Computed values

HSE06@PBE predicts that an isolated sheet of AlN has an electron affinity (EA) of 2.2 eV.